Simulation summary

Crystal	Case	Theory	Remark	Result
clean Ru(0001) surface	reaction MoO2(acac)2 → MoO(acac)2* + O* (MoO2(acac)2 = bis(acetylacetonato)dioxomolybdenum), 1.57 nm² supercell, gas pressure 10 Pa	transition-state theory on rev-vdW-DF2//r2SCAN+rVV10	this method missed its lab check on sticking probabilities; a bond of the adsorbed molecule is much longer than in the gas; an unconfirmed saddle; other bonds change too; the product can fall back, so it assumes a further step that takes 1 s; with estimated vibrations	log10 of the site-normalised net rate (s⁻¹) at 150 °C, parallel reactions not considered 1.6; log10 of the site-normalised net rate (s⁻¹) at 250 °C, parallel reactions not considered 1.3; log10 of the site-normalised net rate (s⁻¹) at 350 °C, parallel reactions not considered 1.1; log10 of the site-normalised net rate (s⁻¹) at 450 °C, parallel reactions not considered 1.0
amorphous MoO3 with 4.1 OH per nm² (a model of molybdenum's native oxide)	reaction Ru(EtCp)(dmpd) → RuC14H20* (in which its Ru-C bond parts; Ru(EtCp)(dmpd) = (2,4-dimethylpentadienyl)(ethylcyclopentadienyl)ruthenium), 1.46 nm² cell, gas at 10 Pa	transition-state theory on HSE06-D3(BJ)//r2SCAN+rVV10	r2SCAN+rVV10 missed its lab check on sticking probabilities; a spin crossing wasn't calculated; an approximate top, which may be no true saddle; an electron probably moves on adsorption; its electronic state is in doubt; one patch of a glass that a learned potential made; the adsorbed molecule is an ion; the path was followed in a higher electronic state; the product can fall back, so it assumes a further step that takes 1 s; with estimated vibrations	log10 of the site-normalised net rate (s⁻¹) at 150 °C, parallel reactions not considered -3.0; log10 of the site-normalised net rate (s⁻¹) at 250 °C, parallel reactions not considered -2.5; log10 of the site-normalised net rate (s⁻¹) at 350 °C, parallel reactions not considered -2.3; log10 of the site-normalised net rate (s⁻¹) at 450 °C, parallel reactions not considered -2.7
SiO₂(101) (α-cristobalite, 4.9 surface Cl/nm²)	reaction Cl* + Hf(MeCp)2Me(OMe) → Me* + Hf(MeCp)2Cl(OMe) (Hf(MeCp)2Me(OMe) = methoxo(methyl)bis(methylcyclopentadienyl)hafnium), 1.63 nm² supercell, gas pressure 10 Pa	transition-state theory on ωB97M-V//r2SCAN+rVV10	r2SCAN+rVV10 missed its lab check on sticking probabilities; a higher saddle may lie on the way; with estimated vibrations	log10 of the site-normalised net rate (s⁻¹) at 150 °C, parallel reactions not considered -11.1; log10 of the site-normalised net rate (s⁻¹) at 250 °C, parallel reactions not considered -10.0; log10 of the site-normalised net rate (s⁻¹) at 350 °C, parallel reactions not considered -9.2; log10 of the site-normalised net rate (s⁻¹) at 450 °C, parallel reactions not considered -8.6
a-HfO₂ slab with 6.7 surface OH per nm²	GeCl4 adsorbed, 1.19 nm² supercell, gas pressure 10 Pa	transition-state theory on r2SCAN+rVV10	not checked against measurements; one patch of a glass that a learned potential made	log10 of the equilibrium fractional coverage by the intact molecule at 250 °C, ignoring reactions -1.7
clean W(110) surface	reaction [C5H4N]* + Ru(tmm)(CO)3 → [C5H4N]Ru(tmm)(CO)2* + CO (Ru(tmm)(CO)3 = tricarbonyl(trimethylenemethane)ruthenium) at a full inhibitor layer of pyridine (bound by pyridine → C5H4N* + ½ H2; 4.7 per nm²), less one molecule per cell,, 1.48 nm² supercell, gas pressure 10 Pa	transition-state theory on r2SCAN+rVV10	not checked against measurements; a structure isn't fully relaxed; an upper limit; from a constrained structure, not a true saddle; the true top may be higher; with estimated vibrations	log10 of the first-order rate constant for reaction of the adsorbed species, in s⁻¹, at 250 °C 0.9
clean Cu(111) surface	reaction RuCpEt(CO)2 → Ru(C5H5)Et(CO)* + CO* (RuCpEt(CO)2 = dicarbonyl(cyclopentadienyl)(ethyl)ruthenium) at a full inhibitor layer of butanethiol (bound by BuSH → C4H9S* + ½ H2; 6.1 per nm²), surface cell area 1.48 nm²	optB88-vdW//r2SCAN+rVV10	not checked against measurements; a surface atom is drawn up, over an unknown barrier; from a constrained structure, not a true saddle; its electronic state is in doubt	transition-state level, with the zero of energy at the separated reactants 3.10 eV; transition-state energy relative to the adsorbed state 3.65 eV; ETS(inhibited) − ETS(uninhibited), each at its best site 3.33 eV
(0001) surface of β-Si₃N₄ with 6.0 OH and 6.0 NH groups per square nanometre	reaction N-H* + Ru(C6H6)(chd) → N-Ru(C6H6)(chd·H)* (Ru(C6H6)(chd) = (benzene)(1,3-cyclohexadiene)ruthenium), 1.50 nm² supercell, gas pressure 10 Pa	transition-state theory on rev-vdW-DF2//r2SCAN+rVV10	this method missed its lab check on sticking probabilities; a higher saddle may lie on the way; a lower path may exist; a spin crossing wasn't calculated; other bonds change too; the path runs on past a lower product; the product can fall back, so it assumes a further step that takes 1 s; the saddle may be that of another motion; the slab has a lower form; with estimated vibrations	log10 of the site-normalised net rate (s⁻¹) at 150 °C, parallel reactions not considered -48.3; log10 of the site-normalised net rate (s⁻¹) at 250 °C, parallel reactions not considered -41.9; log10 of the site-normalised net rate (s⁻¹) at 350 °C, parallel reactions not considered -37.5; log10 of the site-normalised net rate (s⁻¹) at 450 °C, parallel reactions not considered -34.3
bare Cu(111) versus methylated amorphous SiO₂ (a model of SiOCH), with 2.8 Si-CH₃ and 1.4 OH per nm²	initial uptake of (cyclopentadienyl)trimethoxohafnium with no inhibitor, precursor gas at 10 Pa	transition-state theory on optB88-vdW//r2SCAN+rVV10 (no better than guessing on published processes)	r2SCAN+rVV10 missed its lab check on sticking probabilities; first steps on ideal surfaces, not a film's selectivity; one patch of a glass that a learned potential made; the slab may have a lower form; this approach missed its lab check on selectivity	log10 of the uptake selectivity for Cu(111) over SiOCH (ratio of rates) at 250 °C -5.9
bare Ge(100) slab with buckled Ge–Ge dimers in p(2×2) periodicity	Si3H8 adsorbed, surface cell area 1.28 nm²	HSE06-D3(BJ)//r2SCAN+rVV10	not checked against measurements	molecular adsorption energy (negative if bound) -1.10 eV
wurtzite-phase ZnO(0001) hydroxylated to a coverage of 5.6 bridge-bonded OH per nm²	reaction O-[C3H9Si]* + Hf(NMe2)4 → O-Hf(NMe2)3* + [C3H9Si]NMe2 (Hf(NMe2)4 = tetrakis(dimethylamido)hafnium) at a full inhibitor layer of (dimethylamino)trimethylsilane (bound by SiMe3(NMe2) + H* → SiC3H9* + C2H7N; 2.8 per nm²), surface cell area 1.44 nm²	HSE06-D3(BJ)//r2SCAN+rVV10	not checked against measurements; a higher saddle may lie on the way; from a constrained structure, not a true saddle; the polar slab has an unscreened field	transition-state level, with the zero of energy at the separated reactants 2.51 eV; transition-state energy relative to the adsorbed state 3.12 eV
hydroxylated rutile-type SnO₂(110) with 4.7 μ1-OH and 4.7 μ2-OH per nm²	reaction O-H* + RuO4 → O-RuO3(OH)*, 1.29 nm² supercell, gas pressure 10 Pa	transition-state theory on ωB97M-V//r2SCAN+rVV10	r2SCAN+rVV10 missed its lab check on sticking probabilities; includes a surface proton's move; its electronic state is in doubt; sensitive to the slab's thickness; the product is barely a minimum	log10(k_rev/s⁻¹) at 250 °C 12.9
Mo(110) + (2×1)-O(3-fold hollow) at θ = 1/2	reaction Hf(NMe2)4 → C8H23HfN4* + H* (by C-H scission, on the surface's metal atoms; Hf(NMe2)4 = tetrakis(dimethylamido)hafnium) at a full inhibitor layer of aniline (bound by aniline → C6H6N* + ½ H2; 3.9 per nm²), surface cell area 1.82 nm²	rev-vdW-DF2//r2SCAN+rVV10	not checked against measurements; a product has no bond to the surface, and might desorb; the inhibitors move aside, over an unknown barrier	energy change of reaction from isolated reactants to adsorbed products 0.44 eV